1. tetragonal Mg2PAt [I-42d, #122]: r2SCAN directional harmonic mean hole mass ⟨1/m_h*⟩⁻¹ 1.141 m_e